formula & theory & remark & result \\
\hline
film of CsCl-type HoRh(111) on rhombohedral Zr$_3$O(0001) & r2SCAN+rVV10 & - & work of separation 3.69 J/m²; shortest distance across 2.47 Å; contact potential -0.35 eV \\
I4/mcm Zr2Ni(101) on Fm-3m PbS(100) & r2SCAN+rVV10 & this method failed a lab check: work of separation & work of separation 2.60 J/m² \\
Ag(111)/ZnWO$_4$(010) interface & r2SCAN+rVV10 & this method failed a lab check: a work of adhesion's change between two substrates & work of separation 0.65 J/m²; work of adhesion (at most twice the metal's surface energy) 0.65 J/m²; contact angle 118 degrees \\
Na(110) on SiC(110) (zinc blende structure) & r2SCAN+rVV10 & this method failed its lab check & work of separation 1.23 J/m²; work of adhesion (at most twice the metal's surface energy) 0.53 J/m²; contact angle 0 degrees \\
film of cubic TiC(100) on monoclinic LuNbO$_4$(110) & r2SCAN+rVV10 & this method failed a lab check: work of separation & work of separation 0.97 J/m² \\
Pn-3m SiC2N4(110) on P-4m2 InGaP2(112) [zincblende (110)] & r2SCAN+rVV10 & - & work of separation 0.03 J/m²; shortest distance across 1.72 Å; interface dipole -0.09 eV \\
bilayer of TaS$_2$ & r2SCAN+rVV10 & this method failed a lab check: work of separation & work of separation 0.349 J/m² \\
film of M'-type GdTaO$_4$(001) on monoclinic AlNbO$_4$(20$\bar{1}$) & r2SCAN+rVV10 & - & work of separation 1.01 J/m²; shortest distance across 2.01 Å; interface dipole 0.14 eV \\
I41md NbP(103) on I4/mcm Mo2B(101) & r2SCAN+rVV10 & - & work of separation 3.72 J/m²; shortest distance across 2.02 Å; contact potential 0.88 eV \\
Mo(110)/zinc blende-type BN(110) interface & r2SCAN+rVV10 & this method failed its lab check & work of separation 2.59 J/m²; work of adhesion (at most twice the metal's surface energy) 2.59 J/m²; contact angle 103 degrees \\
film of L12-ordered CuAu$_3$(100) on tetragonal Cs$_2$HgO$_2$(001) & r2SCAN+rVV10 & this method failed a lab check: work of separation & work of separation 0.41 J/m² \\
film of hexagonal Ti$_2$AlC(0001) on monoclinic YNbO$_4$(010) & r2SCAN+rVV10 & this method failed a lab check: work of separation & work of separation 2.72 J/m² \\
film of B1 LiF(100) on orthorhombic TiP$_2$S$_6$(100) & r2SCAN+rVV10 & - & work of separation 0.10 J/m²; shortest distance across 2.68 Å; interface dipole -0.05 eV \\
film of hexagonal NiSb(10$\bar{1}$1) on hexagonal WS$_2$(0001) & r2SCAN+rVV10 & this method failed a lab check: work of separation & work of separation 0.94 J/m² \\
film of body-centered cubic V(110) on α-Zn$_2$SiO$_4$(11$\bar{2}$0) & r2SCAN+rVV10 & this method failed a lab check: work of separation & work of separation 3.02 J/m² \\
film of orthorhombic AlInN$_2$(010) [wurtzite (10-10)] on cubic SrN$_2$O$_6$(111) & r2SCAN+rVV10 & - & work of separation 0.50 J/m²; shortest distance across 2.32 Å; interface dipole 0.22 eV \\
film of rutile-type RuO$_2$(110) on orthorhombic Ba$_2$PdF$_6$(100) & r2SCAN+rVV10 & this method failed a lab check: work of separation & work of separation 1.95 J/m² \\
R3m InSe(0001) on Pnma SrV2O6(001) & r2SCAN+rVV10 & - & work of separation 0.25 J/m²; shortest distance across 3.11 Å; interface dipole 0.05 eV \\
film of cubic HfC(100) on tetragonal PdS(001) & r2SCAN+rVV10 & this method failed a lab check: work of separation & work of separation 1.96 J/m² \\
P63/mmc WS2(0001) on R-3c Al2O3(0001) & r2SCAN+rVV10 & - & work of separation 0.46 J/m²; shortest distance across 2.84 Å; interface dipole -0.60 eV \\
film of orthorhombic GeSe(001) on cubic SrN$_2$O$_6$(110) & r2SCAN+rVV10 & - & work of separation 0.25 J/m²; shortest distance across 3.05 Å; interface dipole -0.57 eV \\
film of orthorhombic ZnSiN$_2$(010) on orthorhombic Ba$_2$ZnSb$_2$(010) & r2SCAN+rVV10 & - & work of separation 1.11 J/m²; shortest distance across 2.73 Å; interface dipole 1.84 eV \\
P-1 In4Sn3O12(01-1) on P42/mnm TiO2(110) & r2SCAN+rVV10 & - & work of separation 1.15 J/m²; shortest distance across 1.89 Å; interface dipole 0.06 eV \\
I4/mmm In(101) on R-3m MoB2(10-14) & r2SCAN+rVV10 & - & work of separation 1.85 J/m²; shortest distance across 2.38 Å; contact potential -0.75 eV \\